According to optB88-vdW//r²SCAN+rVV10, the reaction HfCp(NMe2)3 → C11H22HfN3* + H* (by C-H scission; HfCp(NMe2)3 = (cyclopentadienyl)tris(dimethylamido)hafnium) on clean (110) surface of NiAl (0.92 nm² surface unit cell) (remark: r2SCAN+rVV10 missed its lab check on barriers) has an E_TS − E(separated reactants) of -0.07 eV.

At the optB88-vdW//r²SCAN+rVV10 level, MoO2Cl2 adsorbed on a full inhibitor layer of butylphosphonic acid (bound by BuPO3H2 → PC4H10O3* + H*; 2.8 per nm²) on (0001) surface of wurtzite CoO bearing 5.7 bridging OH groups per square nanometre, representing cobalt native oxide (1.40 nm² surface unit cell) (remark: not checked against measurements; includes a rearrangement of the surface; this method nearly closes the oxide's gap) shows an E_ads of the molecule (negative = bound) of -1.24 eV.

According to r²SCAN+rVV10, the reaction [C4H7O2]* + Ru(tmm)(CO)3 → [C4H7O2]Ru(tmm)(CO)2* + CO (Ru(tmm)(CO)3 = tricarbonyl(trimethylenemethane)ruthenium) at a full inhibitor layer of butanoic acid (bound by nPrCOOH → C4H7O2* + ½ H2; 5.6 per nm²) on bare TiN(100) (1.78 nm² cell) (remark: not checked against measurements; from a constrained structure, not a true saddle) has an E_TS − E(separated reactants) of 6.88 eV.

At the transition-state theory on r²SCAN+rVV10 level, the reaction C2H5O* + H2 → EtOH + H* at a full inhibitor layer of ethanol (bound by EtOH + OH* → C2H5O* + H2O; 4.5 per nm²) on hydroxylated ZrO2(-111) in the monoclinic phase, with 4.5 bridging OH/nm² (1.33 nm² supercell, gas pressure 10 Pa) (remark: this method missed its lab check on layers' densities and losses) shows a log10 of the net rate per site in s⁻¹ at 150 °C, ignoring competing reactions of -17.7, a log10 of the net rate per site in s⁻¹ at 250 °C, ignoring competing reactions of -12.9, a log10 of the net rate per site in s⁻¹ at 350 °C, ignoring competing reactions of -9.7 and a log10 of the net rate per site in s⁻¹ at 450 °C, ignoring competing reactions of -7.5.

According to transition-state theory on optB88-vdW//r²SCAN+rVV10, the reaction Cu(hfac)2 → Cu(hfac)* + hfac* (Cu(hfac)2 = bis(hexafluoroacetylacetonato)copper) at a full inhibitor layer of aniline (bound by aniline → C6H6N* + ½ H2; 1.9 per nm²), less one molecule per cell, on bare ruthenium(0001) (1.57 nm² supercell, gas pressure 10 Pa) (remark: not checked against measurements; from a constrained structure, not a true saddle; with estimated vibrations) has a log10 of the net rate per site in s⁻¹ at 150 °C, ignoring competing reactions of 4.1, a log10 of the net rate per site in s⁻¹ at 250 °C, ignoring competing reactions of 3.9 and a log10 of the net rate per site in s⁻¹ at 350 °C, ignoring competing reactions of 3.7.

At the optB88-vdW//r²SCAN+rVV10 level, HfCl4 adsorbed on a full inhibitor layer of butanethiol (bound by BuSH + OH* → C4H9S* + H2O; 5.8 per nm²), less one molecule per cell, on hydroxylated hexagonal La2O3(0001), with 10.0 OH per nm² (1.20 nm² cell) (remark: not checked against measurements; the slab has a lower form; the surface has many forms, and lower ones may exist) shows an E_ads of the molecule (negative = bound) of -0.75 eV.

According to HSE06-D3(BJ)//r²SCAN+rVV10, the reaction Mo(CO)6 → Mo(CO)5* + CO on α-cristobalite SiO2(101) with 4.9 Si-H per nm² (1.63 nm² cell) (remark: r2SCAN+rVV10 missed its lab check on barriers; a lower path may exist; the saddle may be that of another motion) has an energy barrier with respect to the adsorbed state of 1.53 eV and an E_TS − E(separated reactants) of 1.03 eV.

According to transition-state theory on r²SCAN+rVV10, the reaction Mo(PhEt)2 → C16H19Mo* + H* (by C-H scission; Mo(PhEt)2 = bis(ethylbenzene)molybdenum) on bare C54-TiSi2(001) (1.57 nm² cell, gas at 10 Pa) (remark: this method missed its lab check on sticking probabilities; a higher saddle may lie on the way; crowded by its periodic images; the adsorbed molecule has a nearly broken bond; the slab has a lower form) has an Arrhenius activation energy of the surface reaction starting from the adsorbed state at 250 °C of 0.38 eV, a base-10 logarithm of the Arrhenius A factor for reaction from the adsorbed precursor state in s⁻¹ at 250 °C of 14.7 and a log10 of the surface reaction rate constant relative to the adsorbed state, k in s⁻¹, T = 250 °C of 11.0.

According to r²SCAN+rVV10, the reaction [C4H9S]* + HfCl4 → Cl* + [C4H9S]HfCl3 at a full inhibitor layer of butanethiol (bound by BuSH + NH2* → C4H9S* + NH3; 3.4 per nm²) on NH2/H-terminated Si(100)-(2×1) (one of each per dimer, all NH2 on the same side of the dimer row) (1.18 nm² surface unit cell) (remark: not checked against measurements; an unconfirmed saddle) has an E_TS − E(separated reactants) of 0.52 eV and an energy barrier with respect to the adsorbed state of 1.40 eV.

At the transition-state theory on rev-vdW-DF2//r²SCAN+rVV10 level, the reaction Ru(EtCp)2 → Ru(EtCp)* + EtCp* (Ru(EtCp)2 = bis(ethylcyclopentadienyl)ruthenium) at a full inhibitor layer of aniline (bound by aniline → C6H6N* + ½ H2; 2.7 per nm²) on bare tungsten(110) (1.48 nm² supercell, gas pressure 10 Pa) (remark: not checked against measurements; a structure isn't fully relaxed; from a constrained structure, not a true saddle; the final products' energy is unknown; with estimated vibrations) shows a log10 of the net rate per site in s⁻¹ at 150 °C, ignoring competing reactions of -48.7, a log10 of the net rate per site in s⁻¹ at 250 °C, ignoring competing reactions of -39.8 and a log10 of the net rate per site in s⁻¹ at 350 °C, ignoring competing reactions of -33.6.

According to transition-state theory on optB88-vdW//r²SCAN+rVV10, tricarbonyl(2,3-dimethylbutadiene)ruthenium adsorbed on chlorinated m-HfO2(-111) (2.3 terminal Cl/nm², 6.9 bridging Cl/nm²) (1.31 nm² surface unit cell) (remark: not checked against measurements; includes the strain of a crowded layer) has a log10 of the rate coefficient for molecular desorption in s⁻¹ at 150 °C of 10.4, a log10 of the rate coefficient for molecular desorption in s⁻¹ at 250 °C of 11.9 and a log10 of the rate coefficient for molecular desorption in s⁻¹ at 350 °C of 12.9.

At the r²SCAN+rVV10 level, the reaction MoCl5 → MoCl4* + Cl* at a full inhibitor layer of 3-hexyne (bound by hexyne → C6H9* + ½ H2; 3.2 per nm²) on bare TaN(100) (cubic, distorted) (1.54 nm² surface unit cell) (remark: not checked against measurements; the ideal slab's distortion is peculiar to this cell; the inhibitors move aside, over an unknown barrier) shows a ΔE_rxn (separated reactants → adsorbed products) of -0.59 eV.

At the transition-state theory on rev-vdW-DF2//r²SCAN+rVV10 level, bis(ethylcyclopentadienyl)ruthenium adsorbed on a full inhibitor layer of butylphosphonic acid (bound by BuPO3H2 + OH* → PC4H10O3* + H2O; 3.8 per nm²) on disordered RuO2 layer on Ru(0001), with 3.8 OH per nm² (a model of ruthenium's native oxide) (1.57 nm² cell, gas at 10 Pa) (remark: not checked against measurements; its electronic state is in doubt; one patch of a glass that a learned potential made; with estimated vibrations) shows a lg θ_eq for molecular adsorption at 250 °C, with no reactions considered of -8.0.

According to rev-vdW-DF2//r²SCAN+rVV10, the reaction Ru(C6H6)(chd) → Ru(chd)* + C6H6* (Ru(C6H6)(chd) = (benzene)(1,3-cyclohexadiene)ruthenium) on bare copper(111) (0.88 nm² surface unit cell) (remark: r2SCAN+rVV10 missed its lab check on barriers; from a constrained structure, not a true saddle) has an energy barrier with respect to the adsorbed state of 1.81 eV and an E_TS − E(separated reactants) of 1.14 eV.

At the rev-vdW-DF2//r²SCAN+rVV10 level, the reaction HfCl4 → HfCl3* + Cl* at a full inhibitor layer of butanethiol (bound by BuSH → C4H9S* + ½ H2; 5.0 per nm²), less one molecule per cell, on (2×1) oxygen-covered Mo(110) surface (½ ML in threefold sites) (1.82 nm² surface unit cell) (remark: not checked against measurements; the inhibitors move aside, over an unknown barrier; the reference layer relaxed to a lower form; the top may be a constrained point on the way into the layer) shows an E_TS − E(separated reactants) of -0.18 eV.

According to r²SCAN+rVV10, the reaction Ru(tmm)(CO)3 → Ru(tmm)(CO)2* + CO (Ru(tmm)(CO)3 = tricarbonyl(trimethylenemethane)ruthenium) at a full inhibitor layer of (dimethylamino)trimethylsilane (bound by SiMe3(NMe2) + H* → SiC3H9* + C2H7N; 2.3 per nm²), less one molecule per cell, on hydroxylated rutile SnO2(110) (4.7 terminal and 4.7 bridging OH per nm²) (1.29 nm² surface unit cell) (remark: not checked against measurements; sensitive to the slab's thickness) has a ΔE_rxn (separated reactants → adsorbed products) of 0.81 eV and a ΔE, separated reactants → separated products of 0.91 eV.

According to transition-state theory on optB88-vdW//r²SCAN+rVV10, the reaction Ru(chd)(CO)2* + H2 → Ru(chd)(CO)(H2)* + CO on amorphous MoO3 with 4.1 OH per nm² (a model of molybdenum's native oxide), carrying the product of Ru(chd)(CO)3 → Ru(chd)(CO)2* + CO (1.46 nm² supercell, gas pressure 10 Pa) (remark: not checked against measurements; an approximate top, which may be no true saddle; one patch of a glass that a learned potential made; the precursor's own reaction is doubtful; with estimated vibrations) has a log10 of the surface reaction rate constant relative to the adsorbed state, k in s⁻¹, T = 250 °C of -2.7.

At the rev-vdW-DF2//r²SCAN+rVV10 level, the reaction O-H* + MoO2(acac)2 → O-MoO2(acac)* + Hacac (MoO2(acac)2 = bis(acetylacetonato)dioxomolybdenum) at a full inhibitor layer of (dimethylamino)trimethylsilane (bound by SiMe3(NMe2) + H* → SiC3H9* + C2H7N; 2.7 per nm²) on amorphous Al2O3 with 7.2 OH per 100 Å² of surface (1.11 nm² surface unit cell) (remark: not checked against measurements; from a constrained structure, not a true saddle; one patch of a glass that a learned potential made; the slab has a lower form; the true top may be higher) shows an E_TS − E(separated reactants) of 0.61 eV and an energy barrier with respect to the adsorbed state of 1.37 eV.

According to transition-state theory on r²SCAN+rVV10, the reaction HfCpCl3 → HfCl3* + C5H5* (HfCpCl3 = trichloro(cyclopentadienyl)hafnium) on bare cobalt(0001) (0.84 nm² supercell, gas pressure 10 Pa) (remark: this method missed its lab check on sticking probabilities; crowded by its periodic images; from a constrained structure, not a true saddle; the product can fall back, so it assumes a further step that takes 1 s; with estimated vibrations) has a log10 of the net rate per site in s⁻¹ at 150 °C, ignoring competing reactions of 0.3, a log10 of the net rate per site in s⁻¹ at 250 °C, ignoring competing reactions of 1.6, a log10 of the net rate per site in s⁻¹ at 350 °C, ignoring competing reactions of 1.4 and a log10 of the net rate per site in s⁻¹ at 450 °C, ignoring competing reactions of 1.0.

According to transition-state theory on rev-vdW-DF2//r²SCAN+rVV10, the reaction Ge2H6 → GeH2(GeH3)* + H* on clean germanium (100) surface with p(2×2) ordering of buckled dimers (1.28 nm² supercell, gas pressure 10 Pa) (remark: this method missed its lab check on sticking probabilities; a lower path may exist) has an Arrhenius activation energy of the surface reaction starting from the adsorbed state at 250 °C of 0.41 eV, a log10 of the surface reaction rate constant relative to the adsorbed state, k in s⁻¹, T = 250 °C of 7.8, a log10 of the rate constant of the reverse reaction in s⁻¹ at 250 °C of 0.1 and a log10 of the forward rate per site in s⁻¹ at 250 °C, ignoring the reverse reaction of 0.1.

At the optB88-vdW//r²SCAN+rVV10 level, the reaction MoO2Cl2 → MoO2Cl* + Cl* on bare β-Mo2N(001) (1.44 nm² surface unit cell) (remark: r2SCAN+rVV10 missed its lab check on barriers; its electronic state is in doubt; r2SCAN+rVV10's magnetism here may be an artefact; the slab has a lower form) shows an energy barrier with respect to the adsorbed state of 0.37 eV and an E_TS − E(separated reactants) of -4.78 eV.

According to HSE06-D3(BJ)//r²SCAN+rVV10, the reaction [C4H10O3P]* + Ru(tmm)(CO)3 → [C4H10O3P]Ru(tmm)(CO)2* + CO (Ru(tmm)(CO)3 = tricarbonyl(trimethylenemethane)ruthenium) at a full inhibitor layer of butylphosphonic acid (bound by BuPO3H2 + OH* → PC4H10O3* + H2O; 4.7 per nm²) on amorphous Ta2O5 with 4.7 OH per 100 Å² of surface (1.27 nm² surface unit cell) (remark: not checked against measurements; one patch of a glass that a learned potential made; the slab has a lower form) has a ΔE_rxn (separated reactants → adsorbed products) of 2.28 eV.

At the transition-state theory on ωB97M-V//r²SCAN+rVV10 level, the reaction N-H* + HfCp(NMe2)3 → N-Hf(C5H5)(NMe2)2* + HNMe2 (HfCp(NMe2)3 = (cyclopentadienyl)tris(dimethylamido)hafnium) on a-Si3N4 with an areal density of 4.3 per nm² for NH2 and 4.3 per nm² for NH (1.16 nm² supercell, gas pressure 10 Pa) (remark: r2SCAN+rVV10 missed its lab check on sticking probabilities; a lower, reacted state exists; its edge-sharing tetrahedra may be unusually reactive; one patch of a glass that a learned potential made; the slab has a lower form) shows an Arrhenius activation energy of the surface reaction starting from the adsorbed state at 250 °C of 0.58 eV, a log10 of the surface reaction rate constant relative to the adsorbed state, k in s⁻¹, T = 250 °C of 5.5, a log10 of the rate constant of the reverse reaction in s⁻¹ at 250 °C of 8.2 and a log10 of the reactive sticking probability at 250 °C of -3.1.

According to transition-state theory on r²SCAN+rVV10 (no better than guessing on published processes), the initial uptake of tricarbonyl(1,3-cyclohexadiene)ruthenium with no inhibitor on clean Co(0001) compared with amorphous SiO2 with an OH density of 4.1 nm⁻² (precursor gas at 10 Pa) (remark: this method missed its lab check on sticking probabilities; first steps on ideal surfaces, not a film's selectivity; one patch of a glass that a learned potential made; the limits are for a further step that takes 1 s or no time; the slab has a lower form; this approach missed its lab check on selectivity; uptake on Co(0001) may be too high; uptake on SiO2 may be too low) has a lower limit of log_10[R_uptake(Co(0001))/R_uptake(SiO2)] at 150 °C of 4.6, a lower limit of log_10[R_uptake(Co(0001))/R_uptake(SiO2)] at 250 °C of 4.8, a lower limit of log_10[R_uptake(Co(0001))/R_uptake(SiO2)] at 350 °C of 4.9, an upper limit of the common logarithm of the uptake rate on Co(0001) divided by that on SiO2, 150 °C of 12.4, an upper limit of the common logarithm of the uptake rate on Co(0001) divided by that on SiO2, 250 °C of 13.5 and an upper limit of the common logarithm of the uptake rate on Co(0001) divided by that on SiO2, 350 °C of 12.0.